Calculated properties

HfPdNiAl (space group P63mc), neutral Pd-on-Hf antisite, 32-atom cell by SOGGA → density of states within about 0.4 eV of the Fermi level 0.571 states/eV per atom
Rh4CuZn3 (space group I4/mmm), neutral vacancy on the Cu sublattice (VCu), periodic cell with 32 atoms by DFT-PBEsol → density of states within about 0.4 eV of the Fermi level 1.148 states/eV per atom
Sc3ZnGa2 (space group P4/mmm) by hybrid DFT (HSE06) → density of states within about 0.4 eV of the Fermi level 0.401 states/eV per atom
CaYAgCu (space group F-43m) by DFT (r2SCAN) → density of states within about 0.4 eV of the Fermi level 0.671 states/eV per atom
Ta3Mo (space group Pmma), neutral vacancy on the Ta sublattice (VTa) (site 2 of 3), periodic cell with 32 atoms by r2SCAN+SOC → density of states within about 0.4 eV of the Fermi level 0.913 states/eV per atom
CaCu2As2 (space group Cmme) by DFT (LDA) → density of states within about 0.4 eV of the Fermi level 0.292 states/eV per atom
ordered Ge2.5Si1.5C3 (space group Cm) by DFT-PBEsol (remark: doubtful: it relaxed to a cell whose proportions differ from the given one's by over 8%) → density of states within about 0.4 eV of the Fermi level 0.115 states/eV per atom
LaRh2P2 (space group P3221), neutral P self-interstitial (P_i), periodic cell with 30 atoms by hybrid DFT (HSE06) → density of states within about 0.4 eV of the Fermi level 0.344 states/eV per atom
NbW2S3Te3 (space group Cm), neutral vacancy on the S sublattice (VS) (site 2 of 3), periodic cell with 27 atoms by hybrid DFT (HSE06) → density of states within about 0.4 eV of the Fermi level 0.273 states/eV per atom
fluorite-type PtSn2 by DFT-PBEsol → density of states within about 0.4 eV of the Fermi level 0.368 states/eV per atom
L12 TiAl3 (space group Pm-3m), Pt substituting for Ti, 1 in 8 by HISS → density of states within about 0.4 eV of the Fermi level 0.343 states/eV per atom
Pd5AuAl6 (space group P2/m), neutral Pd vacancy (site 2 of 3), 24-atom cell by hybrid DFT (HSE06) → density of states within about 0.4 eV of the Fermi level 0.233 states/eV per atom
Ag2Cu3 (space group P42/m), neutral vacancy on the Cu sublattice (VCu) (next to 4 Ag and 8 Cu), periodic cell with 30 atoms by DFT-PBEsol → density of states within about 0.4 eV of the Fermi level 0.291 states/eV per atom
Y6As3TeS2 (space group C2/m) by hybrid DFT (HSE06) → density of states within about 0.4 eV of the Fermi level 0.286 states/eV per atom
Heusler TiPd2Al (space group Fm-3m), Mo incorporated on the Ti sublattice (MoTi), 1 out of 8 by hybrid DFT (HSE06) → density of states within about 0.4 eV of the Fermi level 0.543 states/eV per atom
NbRh (space group P4/mmm), Ta incorporated on the Nb sublattice (TaNb), 1 out of 16 by r2SCAN+SOC → density of states within about 0.4 eV of the Fermi level 0.828 states/eV per atom
ZrNbCN (space group P3m1), Hf substituting for Zr (site 3 of 3), 16.7% Hf by hybrid DFT (HSE06) → density of states within about 0.4 eV of the Fermi level 0.191 states/eV per atom
Si6GeSn5 (space group Cm), Mg substituting for Sn (site 3 of 5), 1 in 15 by hybrid DFT (HSE06) → density of states within about 0.4 eV of the Fermi level 0.086 states/eV per atom
FeRh2Al3 (space group P4/mmm) by hybrid DFT (HSE06) → density of states within about 0.4 eV of the Fermi level 0.185 states/eV per atom
TiCoSn (space group P63/mmc) by hybrid DFT (HSE06) → density of states within about 0.4 eV of the Fermi level 0.590 states/eV per atom
Y2Rh3Cu (space group R-3m), neutral Cu vacancy, 24-atom cell by DFT (r2SCAN) → density of states within about 0.4 eV of the Fermi level 0.772 states/eV per atom
CuPd7Ag10 (space group P1), large pair separation by r2SCAN-L → density of states within about 0.4 eV of the Fermi level 0.359 states/eV per atom
Au12AgIn3 (space group Amm2), neutral Ag on the In site (AgIn) (site 1 of 2), periodic cell with 32 atoms by DFT (r2SCAN) → density of states within about 0.4 eV of the Fermi level 0.293 states/eV per atom
Zr4InN3 (space group P63/mmc), C incorporated on the N sublattice (CN) (site 2 of 2), 1 out of 18 by TM → density of states within about 0.4 eV of the Fermi level 0.276 states/eV per atom